{"compound": "Ba2Ir4Sn3Sb", "space_group": "P-4m2", "method": "r2SCAN", "average Bader charge of Ba [e]": 1.29, "average Bader charge of Ir [e]": -1.13, "average Bader charge of Sn [e]": 0.54, "average Bader charge of Sb [e]": 0.32}
{"compound": "Ca5Sn2Bi6", "space_group": "Pbam", "method": "r²SCAN+rVV10", "average Bader charge of Ca [e]": 1.40, "average Bader charge of Sn [e]": -0.05, "average Bader charge of Bi [e]": -1.15}